First-principles data

BAl3P2As2 (Pmm2)
functional: LAK
direction-averaged hole mass mh (harmonic mean): 0.342 m_0

rhombohedral Al4ZnSb4S (R3m)
functional: WC
direction-averaged hole mass mh (harmonic mean): 0.197 m_0

monoclinic SrBa3Si2S8 (C2)
functional: GGA-PBEsol
remark: doubtful
direction-averaged hole mass mh (harmonic mean): 1.428 m_0

monoclinic YLaRbKTe4 (P2/m)
functional: GGA-PBEsol
direction-averaged hole mass mh (harmonic mean): 0.391 m_0
Hill shear modulus: 16.16 GPa
E_VRH: 40.71 GPa
highest Γ-point phonon frequency of the simulation cell: 163.4 cm^-1
mixing enthalpy with respect to P2/m Rb2LaYTe4 and P2/m K2LaYTe4: 6.274 meV atom⁻¹
ν (Hill average): 0.260

triclinic TlCaSbBr3Cl3 (P1)
functional: GGA-PBEsol
direction-averaged hole mass mh (harmonic mean): 1.522 m_0
Hill shear modulus: 5.22 GPa
E_VRH: 14.07 GPa
highest Γ-point phonon frequency of the simulation cell: 236.2 cm^-1
mixing enthalpy with respect to P312 CaTlSbCl6 and P312 CaTlSbBr6: 0.083 meV atom⁻¹
ν (Hill average): 0.347

CsKLi2Se2 (P4mm)
functional: GGA-PBEsol
direction-averaged hole mass mh (harmonic mean): 0.872 m_0
Hill shear modulus: 11.77 GPa
E_VRH: 29.44 GPa
second-order elastic constant C11: 45.57 GPa
second-order elastic constant C12: 8.38 GPa

KCdP (P63/mmc)
functional: GGA-PBEsol
direction-averaged hole mass mh (harmonic mean): 0.082 m_0
Hill shear modulus: 21.68 GPa
E_VRH: 53.37 GPa
second-order elastic constant C11: 101.7 GPa
second-order elastic constant C12: 39.38 GPa

trigonal SnTi2HfC4 (P3m1)
functional: BEEF-vdW
remark: doubtful
direction-averaged hole mass mh (harmonic mean): 0.794 m_0

cubic InPtTiLi (F-43m)
functional: r²SCAN
direction-averaged hole mass mh (harmonic mean): 0.965 m_0

Hg2Mg3ZnS4Se2 (Pm)
functional: mBJ
direction-averaged hole mass mh (harmonic mean): 0.480 m_0

hexagonal AcRbS2 (P63/mmc)
functional: optB86b-vdW
direction-averaged hole mass mh (harmonic mean): 2.360 m_0

tetragonal Al2GaBN4 (I-4)
functional: MS1
direction-averaged hole mass mh (harmonic mean): 0.627 m_0

rhombohedral Sn2LiAgBr6 (R3)
functional: GGA-PBEsol
direction-averaged hole mass mh (harmonic mean): 2.667 m_0
Hill shear modulus: 4.09 GPa
E_VRH: 11.52 GPa
second-order elastic constant C11: 27.34 GPa
second-order elastic constant C12: 20.97 GPa

monoclinic WCaSr2O6 (C2/m)
functional: HSE
remark: doubtful
direction-averaged hole mass mh (harmonic mean): 2.893 m_0

monoclinic MgGeP2O8 (C2/m)
functional: r²SCAN+D3(BJ)
remark: doubtful
direction-averaged hole mass mh (harmonic mean): 1.827 m_0

tetragonal MgBaO2 (P4/nmm)
functional: LDA
remark: doubtful
direction-averaged hole mass mh (harmonic mean): 1.448 m_0